Simulation summary

HSE06 + SOC predicts that electrons in CaY2Te4 (P2/m) has a max. power factor/τ (T = 300 K) of 8.0 ×10¹⁰ W/(m K² s), a max. power factor/τ (T = 600 K) of 27 ×10¹⁰ W/(m K² s) and a max. power factor/τ (T = 900 K) of 49 ×10¹⁰ W/(m K² s).
HSE06 + SOC predicts that electrons in Sr3SnSe4 (Pmm2) has a max. power factor/τ (T = 300 K) of 4.5 ×10¹⁰ W/(m K² s), a max. power factor/τ (T = 600 K) of 8.9 ×10¹⁰ W/(m K² s) and a max. power factor/τ (T = 900 K) of 17 ×10¹⁰ W/(m K² s).
r2SCAN + SOC gives holes in β-MgAgSb (P4/nmm) (remark: The undoped crystal's own electrons and holes change the coefficient by 10 μV/K or more up to 10²¹ per cm³ at 300 K, up to 10²¹ at 600 K and up to 10²¹ at 900 K, and the second set's often at heavier doping and lower temperature too. Those values hang on the overlap, and on giving electrons and holes the same relaxation time. r2SCAN can close a real gap. HSE06 gives these bands no gap) a max. power factor/τ (T = 300 K) of 0.85 ×10¹⁰ W/(m K² s), a max. power factor/τ (T = 600 K) of 4.6 ×10¹⁰ W/(m K² s) and a max. power factor/τ (T = 900 K) of 11 ×10¹⁰ W/(m K² s).
HSE06 + SOC predicts that electrons in Ga2GeS (I-42d) has a max. power factor/τ (T = 300 K) of 11 ×10¹⁰ W/(m K² s), a max. power factor/τ (T = 600 K) of 39 ×10¹⁰ W/(m K² s) and a max. power factor/τ (T = 900 K) of 77 ×10¹⁰ W/(m K² s).
HSE06 + SOC predicts that electrons in Ba3PdAl10O20 (C2/m) (remark: The electrons are so heavy that they may hop rather than move in bands, which the calculation assumes) has a max. power factor/τ (T = 300 K) of 0.63 ×10¹⁰ W/(m K² s), a max. power factor/τ (T = 600 K) of 0.44 ×10¹⁰ W/(m K² s) and a max. power factor/τ (T = 900 K) of 0.61 ×10¹⁰ W/(m K² s).
r2SCAN + SOC predicts that electrons in ordered Mg0.5Hg0.5S (P-4m2) has a max. power factor/τ (T = 300 K) of 1.7 ×10¹⁰ W/(m K² s), a max. power factor/τ (T = 600 K) of 4.7 ×10¹⁰ W/(m K² s) and a max. power factor/τ (T = 900 K) of 8.5 ×10¹⁰ W/(m K² s).
HSE06 + SOC gives holes in actinium oxybromide (AcOBr) (P4/nmm) a maximum S²σ/τ at 300 K for abs(S) ≥ 100 μV/K of 7.6 ×10¹⁰ W/(m K² s).
HSE06 + SOC gives holes in LiBrO4·3H2O (P63mc) a max. power factor/τ (T = 300 K) of 11 ×10¹⁰ W/(m K² s), a max. power factor/τ (T = 600 K) of 18 ×10¹⁰ W/(m K² s) and a max. power factor/τ (T = 900 K) of 20 ×10¹⁰ W/(m K² s).
r2SCAN + SOC gives holes in MoSi2-type OsAl2 (remark: The undoped crystal's own electrons and holes change the coefficient by 10 μV/K or more up to 10¹⁸ per cm³ at 600 K and up to 10¹⁹ at 900 K, and the second set's often at heavier doping and lower temperature too. Those values hang on the gap, and on giving electrons and holes the same relaxation time. HSE06 gives these bands a gap of 1.05 eV) a maximum S²σ/τ at 300 K for abs(S) ≥ 100 μV/K of 9.7 ×10¹⁰ W/(m K² s) and a maximum S²σ/τ at 600 K for abs(S) ≥ 100 μV/K of 39 ×10¹⁰ W/(m K² s).
HSE06 + SOC predicts that electrons in calcium orthotellurate (Ca3TeO6) (P21/c) has a maximum S²σ/τ at 300 K for abs(S) ≥ 100 μV/K of 3.1 ×10¹⁰ W/(m K² s) and a maximum S²σ/τ at 600 K for abs(S) ≥ 100 μV/K of 11 ×10¹⁰ W/(m K² s).
r2SCAN + SOC gives electrons in CdZnSe2 (Cm) a max. power factor/τ (T = 300 K) of 1.3 ×10¹⁰ W/(m K² s), a max. power factor/τ (T = 600 K) of 3.6 ×10¹⁰ W/(m K² s) and a max. power factor/τ (T = 900 K) of 6.5 ×10¹⁰ W/(m K² s).
r2SCAN + SOC gives electrons in MgIn2SnAs4 (I-42m) (remark: The undoped crystal's own electrons and holes change the coefficient by 10 μV/K or more up to 10¹⁸ per cm³ at 900 K, and the second set's often at heavier doping and lower temperature too. Those values hang on the gap, and on giving electrons and holes the same relaxation time. r2SCAN usually makes a gap too narrow. HSE06 gives these bands a gap of 0.85 eV) a maximum S²σ/τ at 900 K for abs(S) ≥ 100 μV/K of 4.5 ×10¹⁰ W/(m K² s).
r2SCAN + SOC gives electrons in La3Ga5SnO14 (P321) a max. power factor/τ (T = 300 K) of 2.6 ×10¹⁰ W/(m K² s), a max. power factor/τ (T = 600 K) of 7.2 ×10¹⁰ W/(m K² s) and a max. power factor/τ (T = 900 K) of 12 ×10¹⁰ W/(m K² s).
r2SCAN + SOC gives electrons in BaCuGaF6 (C2) a max. power factor/τ (T = 300 K) of 3.4 ×10¹⁰ W/(m K² s), a max. power factor/τ (T = 600 K) of 9.6 ×10¹⁰ W/(m K² s) and a max. power factor/τ (T = 900 K) of 17 ×10¹⁰ W/(m K² s).
r2SCAN + SOC predicts that holes in ordered Ba0.5Sr0.5O (R-3m) has a max. power factor/τ (T = 300 K) of 50 ×10¹⁰ W/(m K² s), a max. power factor/τ (T = 600 K) of 94 ×10¹⁰ W/(m K² s) and a max. power factor/τ (T = 900 K) of 110 ×10¹⁰ W/(m K² s).
HSE06 + SOC predicts that holes in strontium hafnate (SrHfO3) (Pnma) has a max. power factor/τ (T = 300 K) of 29 ×10¹⁰ W/(m K² s), a max. power factor/τ (T = 600 K) of 47 ×10¹⁰ W/(m K² s) and a max. power factor/τ (T = 900 K) of 55 ×10¹⁰ W/(m K² s).